First-principles data

trigonal AsGa₂In₂N₃ [P3m1, #156]
functional: DFT-HSE06
ΔEf: -0.06 eV atom⁻¹

tetragonal Al₂BaS₄ [I422, #97]
functional: DFT-r2SCAN
ΔEf: -1.75 eV atom⁻¹

monoclinic Al₆CoCu₅ [C2/m, #12]
functional: DFT-PBEsol
ΔEf: -0.28 eV atom⁻¹

Cs4Sr4AsPBi2 [I4mm]
functional: vdW-DF3-opt1
ΔEf: -0.82 eV atom⁻¹